formula; case; method; remark; EB(O 1s) − ⟨EB(O 1s, defect-free film)⟩ [eV]
amorphous InGaZnO4 of low density (5.53 g/cm³); "O atom (neighbours Ga at 1.84 Å (which has 4 O), Ga at 1.87 Å (4 O), Zn at 2.00 Å (4 O); 2.7 Å from the defect) at an O vacancy holding one H (charge -1; as H on metal; the missing O was bonded to 1 In, 1 Ga and 1 Zn; nearest metals Zn at 1.8 Å, In at 2.4 Å, Ga at 2.8 Å, In at 2.9 Å and Zn at 3.0 Å)"; HSE06 ΔSCF on r²SCAN geometries; "not checked against measurements; a learned potential made the glass; metals trap two of the electrons, and in HSE06 such forms are almost never as stable as charge +1; includes a lasting rearrangement of the glass; without the cell's charged background, about 0.2 eV higher per unit of positive charge"; 0.94